Calculated properties

Calculations on GaAs (F-43m) with Be on 6.25% of the Ga sites (1.4×10²¹ cm⁻³) (periodic array of neutral dopants, at the undoped r2SCAN lattice, no spin-orbit coupling) with LAK on r²SCAN geometries (remark: not checked against measurements) yield a ΔEV on doping (host-core aligned) of 0.093 eV, a retained spectral weight at the valence band maximum (VBM) of 99 %, a percentage contribution of beryllium to the valence band maximum (VBM) of 1.2 %, a host-core-aligned shift of the conduction band minimum (CBM) with doping of 0.139 eV, a spectral weight PKm(k) of the conduction band edge state of 98 % and a Be contribution to the conduction band minimum of 1.3 %. With HSE06 on r²SCAN+rVV10 geometries, we obtain for 2H-WSe2 (P63/mmc) with Nb on 12.5% of the W sites (2.0×10²¹ cm⁻³) (bulk layered crystal, periodic array of neutral dopants, at the undoped r2SCAN+rVV10 lattice, no spin-orbit coupling) (remark: not checked against measurements) a ΔEV on doping (host-core aligned) of 0.267 eV, a retained spectral weight at the valence band maximum (VBM) of 92 %, a percentage contribution of niobium to the valence band maximum (VBM) of 12 %, a valence band edge spin splitting (minority minus majority) of 0.165 eV, a host-core-aligned shift of the conduction band minimum (CBM) with doping of 0.094 eV and a spectral weight PKm(k) of the conduction band edge state of 96 %. Calculations on Ia-3 In2O3 containing 1.9×10²¹ La atoms/cm³ in place of 6.25% of the In atoms (neutral dopant in a periodic supercell, site coordinated by 6 O, undoped r2SCAN lattice parameters, site symmetry 2, without SOC) with HSE06 on r²SCAN geometries (remark: not checked against measurements; another form is close in energy, and other methods may prefer it) yield a ΔEV on doping (host-core aligned) of -0.054 eV, a retained spectral weight at the valence band maximum (VBM) of 94 %, a percentage contribution of lanthanum to the valence band maximum (VBM) of 1.2 %, a host-core-aligned shift of the conduction band minimum (CBM) with doping of 0.234 eV, a spectral weight PKm(k) of the conduction band edge state of 90 % and a La contribution to the conduction band minimum of 0.7 %. With LAK on r²SCAN geometries, we obtain for Al-doped Si (Fd-3m, 2.3×10²⁰ cm⁻³, 0.463 at.% substitutional Al) (periodic dopants in the neutral charge state, lattice vectors of the r2SCAN-relaxed undoped host, spin-orbit effects omitted) (remark: not checked against measurements) a ΔEV on doping (host-core aligned) of 0.056 eV, a retained spectral weight at the valence band maximum (VBM) of 94 %, a percentage contribution of aluminum to the valence band maximum (VBM) of 1.8 %, a host-core-aligned shift of the conduction band minimum (CBM) with doping of 0.017 eV, a spectral weight PKm(k) of the conduction band edge state of 99 % and an Al contribution to the conduction band minimum of 0.3 %.